Compound	Symmetry	System	Theory	Result
indium gallium arsenide (In<sub>2</sub>GaAs<sub>3</sub>)	R3, #146	-	r²SCAN	unit cell dimension a 7.279 Å; lattice parameter c 20.77 Å
Sr2CuO3	Immm	C substituting for O (next to 2 Cu), 16.7% C	r²SCAN	unit cell dimension a 3.655 Å; b 3.770 Å; lattice parameter c 12.99 Å; mean distance between the dopant and its 2 nearest neighbours 1.811 Å; relative change in mean atomic volume 3.080 %
calcium nickel zinc phosphide (Ca<sub>2</sub>Ni<sub>4</sub>ZnP<sub>3</sub>)	C222, #21	S substituting for P (5-fold site), sublattice concentration 1/9	r²SCAN	unit cell dimension a 5.583 Å; b 5.571 Å; lattice parameter c 9.356 Å; mean distance between the dopant and its 5 nearest neighbours 2.452 Å; relative change in mean atomic volume 0.447 %
InGa4Al3N8	Pm	O substituting for N (site 3 of 8), 1 in 16	r²SCAN	unit cell dimension a 5.570 Å; b 3.200 Å; lattice parameter c 10.42 Å; mean distance between the dopant and its 4 nearest neighbours 2.002 Å; relative change in mean atomic volume 1.059 %
Cd<sub>4</sub>HgSTe<sub>4</sub>	R3m, #160	P substituting for S, sublattice concentration 1/4	r²SCAN	unit cell dimension a 4.524 Å; lattice parameter c 56.09 Å; mean distance between the dopant and its 4 nearest neighbours 2.548 Å; relative change in mean atomic volume -0.216 %
copper cobalt nickel sulfide (CuCo<sub>3</sub>Ni<sub>2</sub>S<sub>8</sub>)	R3m, #160	Cd substituting for Ni (4-fold site), sublattice concentration 1/4	PBEsol	unit cell dimension a 6.666 Å; lattice parameter c 16.33 Å; mean distance between the dopant and its 4 nearest neighbours 2.414 Å; relative change in mean atomic volume 4.585 %
In<sub>3</sub>Al<sub>5</sub>PAs<sub>7</sub>	Cm, #8	-	r²SCAN	unit cell dimension a 7.110 Å; b 4.104 Å; lattice parameter c 27.05 Å
W<sub>2</sub>GeSi<sub>3</sub>	Immm, #71	-	r²SCAN	unit cell dimension a 4.585 Å; b 7.895 Å; lattice parameter c 9.174 Å; density ρ 10.49 g cm⁻³; average nearest-neighbor distance 2.590 Å; separation of the closest pair of atoms 2.560 Å
In<sub>5</sub>Ga<sub>3</sub>Se<sub>5</sub>S<sub>3</sub>	P3m1, #156	N substituting for S (site 1 of 3), sublattice concentration 1/9	r2SCAN+D3(BJ)	unit cell dimension a 3.838 Å; lattice parameter c 32.43 Å; mean distance between the dopant and its 3 nearest neighbours 1.960 Å; relative change in mean atomic volume -2.328 %
Y-Co-Pt compound Y<sub>5</sub>Co<sub>2</sub>Pt	Fmmm, #69	-	r²SCAN	unit cell dimension a 10.09 Å; b 10.09 Å; lattice parameter c 14.42 Å
manganese aluminum silicide (MnAlSi)	I4mm, #107	-	r²SCAN	unit cell dimension a 2.999 Å; lattice parameter c 7.924 Å
hafnium niobium telluride (Hf<sub>2</sub>NbTe<sub>6</sub>)	C2/m, #12	-	r2SCAN+D3(BJ)	unit cell dimension a 17.84 Å; b 3.853 Å; lattice parameter c 8.297 Å; density ρ 7.480 g cm⁻³; average nearest-neighbor distance 2.841 Å; conventional unit cell angle β 108.9 degrees
CrPS<sub>4</sub>	C2/m, #12	As substituting for P, sublattice concentration 1/6	r2SCAN+rVV10	unit cell dimension a 10.95 Å; b 7.268 Å; lattice parameter c 6.154 Å; mean distance between the dopant and its 4 nearest neighbours 2.181 Å; relative change in mean atomic volume 0.657 %
CaLa3In12	P4/mmm	-	PBEsol	unit cell dimension a 4.695 Å; lattice parameter c 18.73 Å
GeTe	-	freestanding sheet	HSE06	unit cell dimension a 3.910 Å; vertical distance between the top and bottom atoms 1.539 Å
ReO3-type WO<sub>3</sub>	-	Cu substituting for W, 6.25% Cu substitution	r²SCAN	unit cell dimension a 3.799 Å; mean distance between the dopant and its 6 nearest neighbours 1.905 Å; relative change in mean atomic volume 0.176 %